Cs2RuCl6 [Fm-3m] by r2SCAN+rVV10 → band gap pressure coefficient -47.7 meV/GPa, computed volume deformation potential of the band gap a_V 0.77 eV, computed a_V (lowest direct gap) 0.76 eV, d ln μ/d ln V of the magnetic moment μ 0.07, bulk modulus B 16.1 GPa
Na2TlCeSe4 [P2/m] by r2SCAN+rVV10 → resistivity–mean free path product along the worst axis 207 ×10⁻¹⁶ Ω m², transport spin polarisation -32 %
monoclinic ReCl2F6 [#7] by r2SCAN+rVV10 → electron occupation of the 5d subshell per rhenium atom 3.7, mean energy of the filled rhenium 5d states measured from the valence band edge -6.89 eV, electron occupation of the 3p subshell per chlorine atom 4.8, mean energy of the filled chlorine 3p states measured from the valence band edge -2.61 eV, electron occupation of the 2p subshell per fluorine atom 5.4, mean energy of the filled fluorine 2p states measured from the valence band edge -5.29 eV
NiPt3 [Imm2] by r²SCAN → Ni atomic magnetic moment μ(Ni) 1.14 Bohr magnetons
K2Ag(CO3)2 [C2/m] by r²SCAN → cell volume per atom 14.3 A^3/atom
ZrFe6Ga6 [Immm] by r²SCAN → EFG tensor eigenvalue V_zz for Zr -3.54 ×10²¹ V/m², Zr quadrupolar asymmetry parameter η_Q 0.23, absolute value of the nuclear quadrupole coupling constant of zirconium 15.1 MHz, highest Zr NQR frequency 4.47 MHz
LiSrAl3N4 [P-1] by HSE → computed E_g 4.09 eV [experiment: band gap 4.7 eV]
TcAuAl2 [P4/mmm] by r²SCAN → Tc-4d N(E_F) per eV per Tc atom 0.44, Au-5d N(E_F) per eV per Au atom 0.033, Al-3p N(E_F) per eV per Al atom 0.11